First-principles data

When La17FeSn6O36 [#1] is calculated with DFT-r2SCAN, the D_calc is 5.95 g/cm^3, the energy above the convex hull of competing phases is 117 meV per atom and the cohesive energy of the solid is 6.26 eV atom⁻¹.

When a neutral Sb vacancy in BiSb3Te6 [R3m] is calculated with r2SCAN+rVV10, the net magnetic moment of the vacancy supercell relative to the pristine supercell is 0.00 μB.

When the (11-21) surface of Hf2Ge [P-62m] is calculated with DFT-r2SCAN, the surface energy γ is 1.9 J m⁻².

We ran DFT-r2SCAN on ZrCo5Si3 [#176] (remark: the magnetic order is undecided) and found that its maximum atomic magnetic moment μ_max is 1.55 μB, its Js is 0.18 T, its modulus of the electron spin polarization P(EF) is 2 % and its energy by which FM order is favored over the best competing order is 1 meV per magnetic atom.

We ran r2SCAN+rVV10 on interstitial Ag in MgCd2Se2S [Cmc21] and found that its volume change on inserting one Ag atom is 17.2 Å3 and its total magnetic moment of the cell with one extra Ag atom relative to the pristine cell is 0.00 μB.

When Ag2HgSnSeS3 [#8] is calculated with DFT-r2SCAN, the D_calc is 5.78 g/cm^3, the energy above the convex hull of competing phases is 6 meV per atom and the cohesive energy of the solid is 2.89 eV atom⁻¹.

When a (310)-oriented Zr8O3N2 surface [#12] is calculated with DFT-r2SCAN, the E_vac − EF is 3.1 eV.

We ran DFT-HSE06 on α-BaSn(PO4)2 and found that its theoretical energy band gap is 5.9 eV. When it is measured, the optical gap is 3.65 eV (UV absorption edge, UV-Vis absorption).

When PbZn16Ti7O32 [#12] is calculated with r2SCANh, the theoretical energy gap including spin-orbit interaction is 2.93 eV, the D_calc is 5.72 g/cm^3 and the energy above the convex hull of competing phases is 35 meV per atom.

When MAX-phase Zr2GaC is calculated with DFT-r2SCAN, the mean specific surface energy of the Wulff polyhedron is 1.886 J m⁻², the percentage area of the main crystallographic form in the equilibrium habit is 41 %, the particle flatness (Wulff model) is 1, the elongation ratio of the Wulff shape is 1.19, the Wadell sphericity of the Wulff polyhedron is 0.94 and the energy of formation for a particle 5 nanometres in size is -0.576 eV atom⁻¹.

We ran DFT-r2SCAN on a (110)-oriented MgZr3N surface [#221] and found that its surface energy γ is 2.0 J m⁻².

When interstitial Se (Se(i)) in AlSiCN [#156] is calculated with r2SCAN, against HSE06's band edges, the donor ionisation energy (EC − ED) is 3.12 eV, the acceptor ionization energy is 4.40 eV and the deepest defect level measured from the nearest band edge is 1.30 eV.